PBEsol on HSE06 geometries gives an interstitial N atom (Nᵢ) in wurtzite zinc oxide (charge 0, spin 1/2, about Cs symmetry, nucleus: Zn with 4 O at 1.93 to 1.97 Å, 2.69 Å from the atom with the most spin, mean of 2 alike) (remark: the isotropic part lacks core polarization) an isotropic hyperfine coupling constant of ⁶⁷Zn of 15.8 MHz and a Zn-67 anisotropic HFCC A_dip (A∥ = A_iso + 2A_dip) of 2.95 MHz.